r2SCAN gives the (0 1 1) surface of Yb3Pd2Ga9 (Immm) (terminated by a half layer of Ga over YbGa) a work function of 3.82 eV.
r2SCAN gives the (1 0 0) surface of manganese distannide (I4/mcm) (terminated by Mn over Sn) a work function of 3.89 eV.
r2SCAN predicts that the (001) surface of TmNiSi2 (Cmcm) (ending in TmNiSi2 over TmNiSi2) has a work function of 4.23 eV.
r2SCAN predicts that the (11-21) surface of GdRh3B2 (P6/mmm) (terminated by Rh over GdRh2B2) has a work function of 4.12 eV.
r2SCAN predicts that the (0 0 1) surface of Y3Rh2Si3 (Cmcm) (terminated by YSi over Y) has a work function of 3.07 eV.
r2SCAN predicts that the (1 0 1) surface of CeMg2Si2-type BaPd2As2 (terminated by a half layer of Pd over As) has a work function of 3.81 eV.
r2SCAN predicts that the (1 1 0) surface of Ag2CuGeS4 (I-4) (terminated by a half layer of AgCu over S) has a work function of 6.15 eV.
r2SCAN predicts that the (1 1 1) surface of half-Heusler VRuSb (F-43m) (terminated by V over Ru) has a work function of 3.86 eV.
r2SCAN gives the (2 0 1) surface of Zr2Au2In (P4/mbm) (terminated by Au over Zr) a work function of 4.04 eV.
r2SCAN predicts that the (1 0 0) surface of half-Heusler TiCoAs (terminated by a half layer of Co over TiAs) has a work function of 3.55 eV.
r2SCAN gives the (1 0 0) surface of Th3P4-type Nd3S4 (terminated by Nd over 2 S) a work function of 2.38 eV.
r2SCAN predicts that the (11-20) surface of Ca3BiO6 (R-3) (terminated by O over Ca, O and Ca) has a work function of 5.62 eV.
r2SCAN gives the (1 0 0) surface of V2MnRu (P4/mmm) (terminated by 2 V over MnRu) a work function of 3.55 eV.
r2SCAN gives the (0 0 1) surface of LaNi2Ge2 (I4/mmm) (terminated by La over Ge) a work function of 2.28 eV.
r2SCAN gives the (10-10) surface of GaAl2C (P63/mmc) (terminated by Ga (out of GaAl2) over 2 Al (out of GaAl2) and 2 C) a work function of 3.85 eV.
r2SCAN gives the (1 0 1) surface of CaRh2Sn2 (P4/nmm) (terminated by RhSn over RhSn and RhSn) a work function of 4.58 eV.
r2SCAN predicts that the (1 0 0) surface of cubic dizirconium carbide (terminated by Zr2C over Zr2C) has a work function of 3.52 eV.
r2SCAN gives the (0 1 3) surface of MnPd2 (Pnma) (terminated by MnPd2 over MnPd2) a work function of 4.63 eV.
r2SCAN predicts that the (1 0 1) surface of L10-ordered MnGa (terminated by MnGa over MnGa) has a work function of 4.54 eV.
r2SCAN predicts that the (10-10) surface of Ba5Ga5Sn (P-6m2) (terminated by a half layer of Ba over Ga) has a work function of 2.17 eV.
r2SCAN gives the (0001) surface of Sc3Ru3As2P (P-62m) (ending in Ru3As2 over Sc3P) a work function of 5.10 eV.
r2SCAN gives the (11-20) surface of ZrMoP (P-62m) (terminated by a half layer of Mo over 3 P) a work function of 4.22 eV.
r2SCAN predicts that the (2 0 -1) surface of Ti5S8 (C2/m) (terminated by 4 S over 4 Ti) has a work function of 5.63 eV.
r2SCAN predicts that the (10-11) surface of Zr5AgSn3 (P63/mcm) (terminated by Zr over Sn) has a work function of 3.71 eV.